α-cristobalite SiO2(101) at a hydroxyl coverage of 4.9 nm⁻² (one OH per silanol Si), reaction O-H* + NbCl5 → O-NbCl4* + HCl (first ligand exchange), 1.63 nm² cell; transition-state theory on HSE06-D3(BJ)//r2SCAN+rVV10 (remark: r2SCAN+rVV10 missed its lab check on barriers); lg(r/s⁻¹) per vacant site for reaction from the gas phase at 300 °C and 1 Torr: 4.2; lg(r/s⁻¹) per vacant site for reaction from the gas phase at 400 °C and 1 Torr: 3.6; log10 of the rate constant (s⁻¹) for reaction from the adsorbed state at 100 °C: 5.3; log10 of the rate constant (s⁻¹) for reaction from the adsorbed state at 200 °C: 6.8; log10 of the rate constant (s⁻¹) for reaction from the adsorbed state at 300 °C: 7.8; log10 of the rate constant (s⁻¹) for reaction from the adsorbed state at 400 °C: 8.5
sapphire (aluminum(III) oxide), defect pair of H at an interstitial site and a vacant O site, charge -1, C1 symmetry, atom: the defect's H, with 2 Al as neighbours; DFT (r2SCAN); bond angle θ(Al-H-Al): 125 degrees
an adlayer of CN on Si-terminated NbSi2(10-12), 1.53 nm² cell; rev-vdW-DF2 (remark: the surface itself rearranges; at best metastable in rev-vdW-DF2; may be far too high, as forms that rebuild the surface were set aside); work function at a coverage of 13.0 per nm²: 7.81 eV; mean atoms-in-molecules (Bader) net charge per adsorbate at 13.0 per square nanometre: -1.52 e
amorphous mixed oxide of indium, gallium and zinc in the atomic proportions 2:1:1, O atom (bonded to 2 In and 1 Ga at 1.81 to 2.17 Å), defect-free, quenched sample 3; HSE06 on r2SCAN geometries (remark: such values missed their lab check; a learned potential made the glass); ¹⁷O quadrupole coupling constant (C_Q): 5.16 MHz
uncharged aqueous species [AuCl2(OH)(H2O)], square planar, singlet; B3LYP-D4/C-PCM with no outer waters; highest harmonic vibrational frequency: 3742 cm-1
the gas-phase dissociation FeOF → FeO + F; r2SCAN-D4//ωB97X-D3(BJ) (remark: not checked against measurements; the double hybrid and the other functionals disagree; a ground state's spin is unsure); bond strength (BDE, 0 K): 5.02 eV
gas-phase dissociative ionization e⁻ + RuEt(CO) → RuEt + CO⁺ + 2 e⁻; B2GP-PLYP-D3(BJ)//ωB97X-D3(BJ) (remark: not checked against measurements; a species has a lower, rearranged form); thermodynamic threshold (T = 0 K): 16.62 eV
the Σ41 (338)[1-10] symmetric tilt grain boundary in bcc W; DFT (r2SCAN); radius of the largest interstitial hole, to the nearest nucleus: 2.21 Å
aqueous-phase hydrolytic cleavage of the Si–F bond of Si(OH)F2-F with H3O⁺ as the acid, 3 further explicit waters, etchant at 1 mol/L, associative path; r2SCAN-D4/SMD//B3LYP-D4 (remark: this method missed its lab check; the change with temperature is unreliable; probably too high, as the hydronium must stay beside the bond); log10(k_Eyring/s⁻¹) per bond at 80 °C with 1 mol/L etchant: 0.9; log10(k_Eyring/s⁻¹) per bond at 160 °C with 1 mol/L etchant: 1.1
InGaZnO4 (amorphous), In atom (with a share of the trapped electrons; neighbours O at 2.18, 2.19, 2.33, 2.35 and 2.49 Å; nearest metal In at 2.94 Å; 5.32 Å from the defect) at interstitial H (charge -1; as a hydroxyl; nearest metals Zn at 2.3 Å, Ga at 2.4 Å, Zn at 2.6 Å, Ga at 2.7 Å and Zn at 2.7 Å); LAK on r2SCAN geometries (remark: such values missed their lab check, which had only other elements; a learned potential made the glass; the structure isn't a minimum in HSE06; it may ionize in a larger cell; metals trap two of the electrons, and in HSE06 such forms are almost never as stable as charge +1; includes a lasting rearrangement of the glass); indium-115 quadrupolar coupling C_Q: 195 MHz; η (EFG): 0.84
clean Cu2O(111) with adsorbed MoOCl4, coverage 0.81 per nm², intact; r2SCAN+rVV10 (remark: partly dissociated, with a bond stretched by over 18%; the gap nearly closes, so it's sensitive to the cell and method; distant slab atoms move, so it may depend on the cell's size; the surface is metastable, as it has a lower form; at best metastable, as a reacted form is lower in r2SCAN+rVV10); adsorbate net charge from Bader analysis: -0.81 e; vacuum energy level shift on adsorption: 0.86 eV; absolute Hirshfeld spin moment of the adsorbate: 0.90 μ_B
thin-film AlN(0001) capacitor (wurtzite phase, LaO-terminated LaNiO3(001) electrodes, short-circuited), 8 cation planes thick, cubic perovskite LaNiO3 strained to fit the film, abrupt single-domain model; RPBE on r2SCAN+rVV10 geometries (remark: not checked against measurements; an electrode reconstructed; a band edge is near the Fermi level in r2SCAN+rVV10, so carriers may spill into the film); normal component of the electric field within the film (negative if directed against the polarisation): -24.2 MV/cm
[11-2] symmetric tilt GB Σ21(4-21) of FCC copper; DFT (r2SCAN); radius of the largest interstitial hole, to the nearest nucleus: 1.99 Å
gaseous SiH(NH2), name: amidohydridosilicon; binary-encounter-Bethe (BEB) theory on Hartree-Fock orbitals with an ωB97M-V threshold (remark: not checked against measurements); Maxwellian electron-impact ionization rate coefficient at T_e = 2 eV: 4.3e-16 m³/s; Maxwellian electron-impact ionization rate coefficient at T_e = 3 eV: 2.6e-15 m³/s; Maxwellian electron-impact ionization rate coefficient at T_e = 5 eV: 1.4e-14 m³/s; Maxwellian electron-impact ionization rate coefficient at T_e = 10 eV: 5.7e-14 m³/s
B2H6 precursor or reactant on an unpassivated monoclinic ZrO2(-111) surface, coverage 0.75 per nm², intact; HSE06-D3//r2SCAN+rVV10 (remark: not checked against measurements; at best metastable, as a reacted form is lower in r2SCAN+rVV10); adsorption energy E_ads (negative = exothermic): -0.64 eV
clean (10-10) facet of AlN, etch step *NH + HBr(g) → Br (on 1 Al) + *NH-H (HBr splitting its H-Br bond; once the site has reacted with 1 HBr), 0.93 nm² cell; HSE06-D3(BJ)//r2SCAN+rVV10 (remark: not checked against measurements); pre-reaction adsorption energy (negative = favorable): -0.78 eV; product energy relative to the separated reactants: -2.44 eV
ordered Hf0.5Zr0.5O2 [Pc], defect pair of H at an interstitial site and an Y-on-Zr substitution, polar orthorhombic phase, Hf and Zr in alternate (001) planes, charge -2, C1 symmetry; RPBE at r2SCAN's lattice; H–Hf bond length at the defect (96-site supercell, single k-point): 2.008 Å
amorphous mixed oxide of indium, gallium and zinc in the atomic proportions 1:3:2, Ga atom (bonded to 4 O at 1.85 to 2.00 Å), defect-free, quenched sample 2; r2SCAN with semicore states (remark: such values missed their lab check; a learned potential made the glass); C_Q (e²qQ/h) of ⁷¹Ga: 25.3 MHz
amorphous mixed oxide of indium, gallium and zinc in the atomic proportions 2:3:1, In atom (neighbours O at 2.06, 2.08, 2.10 and 2.16 Å; nearest metal Ga at 3.19 Å; 4.06 Å from the defect) at an O vacancy (charge +1; the missing O was bonded to 1 In, 1 Ga and 1 Zn; nearest metals Ga at 1.7 Å, Zn at 2.0 Å, In at 2.1 Å, In at 3.2 Å and Zn at 3.5 Å); LAK on r2SCAN geometries (remark: not checked against measurements; a learned potential made the glass; the isotropic part lacks core polarization; this form is never the stable one in HSE06); A_iso(¹¹⁵In): 192 MHz; smallest-magnitude principal value of the ¹¹⁵In hyperfine tensor: 188 MHz; principal hyperfine parameter A_ii of ¹¹⁵In (second largest in magnitude): 188 MHz; A_max(¹¹⁵In) (hyperfine principal value of largest magnitude): 199 MHz
adlayer of MoCp on Mo/Si-terminated tetragonal MoSi2(110), 1.25 nm² cell; rev-vdW-DF2 (remark: not checked against measurements; at best metastable in rev-vdW-DF2); adsorbate formation energy averaged over the layer, 4.0 nm⁻², with chemical potentials set by Mo(s), CH4(g) and H2(g): 5.36 eV
an interstitial O2 molecule in amorphous In-Zn oxide (In:Zn = 5:1), mean over sites beside voids, Fermi level at the conduction band minimum, against O2 gas; hybrid DFT (HSE06) (remark: a learned potential made the glass; not checked against measurements, and a related check on crystals missed; without dispersion); E_f (q = 0): 1.10 eV; E_f (q = -1): 0.70 eV; E_f (q = -2): 0.82 eV
wurtzite GaN [P63mc], Ge on N's site, net spin 2 μB at charge +1 and 1 μB at charge 0; DD-r2SCAN + one-dimensional multiphonon theory with HSE06 coupling (remark: from an extrapolated curve; such values missed their lab check badly, and real capture can be far faster); hole capture cross-section σ_p at 300 K via direct multiphonon emission, defect charge q = 0 before capture: 6.5e-19 cm²
bare (0001) face of ruthenium, reaction Ru(tmm)(CO)3 → C7H5O3Ru* + H* (by C-H scission; Ru(tmm)(CO)3 = tricarbonyl(trimethylenemethane)ruthenium), 1.01 nm² cell; RPBE//r2SCAN+rVV10 (remark: r2SCAN+rVV10 missed its lab check on barriers); TS energy relative to separated reactants: -0.46 eV
wurtzite Ga0.75Sc0.25N with Gd on 8.33% of the cation sites, stress-free, one quasi-random Ga32Sc12Gd4N48 cell, uniform polarization reversal through the layered hexagonal structure; DFT (r2SCAN); P_s along c (ΔP/2): 113.3 μC/cm²